Within r²SCAN, Sb2S3 [No. 220] is found to have a ρ of 3.60 g/cm^3, a ΔE vs. competing phases of 73 meV/atom and a cohesive energy E_c of 3.02 eV atom⁻¹. Experimentally, Sb2S3 (Pnma) has a cohesive energy of 3.12 eV per atom (heats of formation). Experimentally, Sb2S3 (stibnite, Pnma) has a density of 4.63 g/cm³ (specific gravity of mineral). Within GGA-PBE, K2NiH7 [R-3m] is found to have a magnetization M of 0.00 Bohr magnetons per atom. Within r²SCAN, MnOsO4 [No. 14] is found to have an average volume per atom of 10.1 A^3/atom. TlOF [No. 57] was studied in r²SCAN, where its magnetization M equals 0.00 Bohr magnetons per atom. Pb2FeO3Br [No. 129] was studied in r2SCAN+U+rVV10, where its calculated E_g^dir equals 2.08 eV. Within GGA-PBE, TiVSb [No. 164] is found to have a largest atomic magnetic moment of 1.58 μB, a spontaneous magnetization of 0.00 T, an abs((N_↑ − N_↓)/(N_↑ + N_↓)) at E_F of 0.0 % and a min(E_non-FM) − E_FM of -36 meV per magnetic atom. Lu3InS6 [No. 43] was studied in r²SCAN, where its ρ equals 5.80 g/cm^3, its ΔE vs. competing phases equals 51 meV/atom and its cohesive energy E_c equals 5.20 eV atom⁻¹. antiperovskite MgNi3C was studied in r²SCAN, where its ρ equals 6.51 g/cm^3, its cohesive energy E_c equals 4.77 eV atom⁻¹ and its electronic DOS g(E_F) equals 0.96 per eV per atom.